Computed values

formula; space group; case; experimental value; theory; remark; surface energy [J m-2]
In₃Al₂P₅; No. 160; (11-20) facet, 8.2 Å film; -; AM05; doubtful: it includes the strain energy of another functional's geometry; 0.7
In2GaAs3; Imm2; (100) surface, 8.4 Å film; -; PBE+D3; doubtful: it includes the strain energy of another functional's geometry; 0.6
Nb₂SnS; No. 44; (010) facet, 7.1 Å film; -; PBE; -; 1.5
WMo₂; No. 139; (110) facet, 6.7 Å film; -; PBEsol; -; 3.4
AgCuNiSn; No. 216; (110) facet, 4.4 Å film; -; PBE; -; 0.8
InGaAlAs₃; No. 44; (010) facet, 8.3 Å film; -; PET-MAD-S 1.6 (machine-learned potential); -; 0.7
Cd₃S₂Se; No. 44; (010) facet, 12.6 Å film; -; optB86b-vdW; doubtful: it includes the strain energy of another functional's geometry; 0.5
Ge₂Sc₂SeTe₄; No. 8; (010) facet, 5.8 Å film; -; PBEsol; -; 0.2
Hf2ZrC3; P-3m1; (10-10) surface, 11.3 Å film; -; optB88-vdW; doubtful: it includes the strain energy of another functional's geometry; 4.3
TaVC₂; No. 123; (110) facet, 8.6 Å film; -; PBEsol; -; 1.6
monoclinic ZrO2; P21/c; (010) surface, 10.5 Å film; ZrO2 (monoclinic, P21/c): mean surface energy = 3.4 J/m² (surface enthalpy, anhydrous surface, averaged over facets, calorimetry on nanoparticles); PET-OMAD-S+D3(BJ) (machine-learned potential); -; 3.0
Li₃As; No. 221; (111) facet, 9.1 Å film; -; LDA; doubtful: it includes the strain energy of another functional's geometry; 0.6
AgCu₂Cl₃; No. 119; (100) facet, 3.8 Å film; -; PBEsol; -; 0.1
CuPt-ordered InAlP2; R3m; (11-20) surface, 16.2 Å film; -; r2SCAN+SOC; doubtful: it includes the strain energy of another functional's geometry; 0.8
ZrTa₂Ga₉; No. 12; (100) facet, 13.8 Å film; -; SevenNet-0 (machine-learned potential); -; 0.9
HfSiC₂; No. 156; (11-20) facet, 5.0 Å film; -; PET-OMAD-S (machine-learned potential); -; 1.8
L11 NiCu; No. 166; (10-10) facet, 4.3 Å film; -; MEAM (force field); -; 1.6
RbHg₂; No. 74; (100) facet, 10.6 Å film; -; PBEsol; -; 0.3
beta-Sn₃N₄; No. 176; (0001) facet, 8.6 Å film; -; r²SCAN; doubtful: it includes the strain energy of another functional's geometry; 1.9
In₃PAsSb; No. 44; (100) facet, 8.7 Å film; -; r²SCAN; -; 0.5
HfTaC₂; No. 166; (11-20) facet, 4.8 Å film; -; PBEsol; -; 3.9
TiNbO₄; No. 119; (100) facet, 7.8 Å film; -; CHGNet 0.3.0 (machine-learned potential); -; 0.4
TiHfCN; No. 123; (110) facet, 6.7 Å film; -; PET-MAD-S 1.6 (machine-learned potential); -; 1.6
KMgAs; No. 186; (11-20) facet, 6.7 Å film; -; revPBE+D3; doubtful: it includes the strain energy of another functional's geometry; 0.6